Simulation summary

W$_{2}$MoCrN$_{4}$ (tungsten molybdenum chromium nitride) (P$\bar{3}$m1, trigonal) | PBE (remark: doubtful) | density of states within about 0.4 eV of the Fermi energy: 0.482 states/eV per atom
SrCuP (P63/mmc), Pb substituting for Cu, 1 in 8 | PW91 | density of states within about 0.4 eV of the Fermi energy: 0.191 states/eV per atom
Ti$_{2}$MoWFe$_{8}$ intermetallic (P3m1, trigonal) | r2SCAN | density of states within about 0.4 eV of the Fermi energy: 1.061 states/eV per atom | spin polarization near the Fermi level: 16.19 % | largest single-site spin moment (m$_{max}$): 2.296 μ_B
V$_{3}$BiSb (vanadium bismuth antimonide) (R$\bar{3}$m, rhombohedral) | MS2 | density of states within about 0.4 eV of the Fermi energy: 0.812 states/eV per atom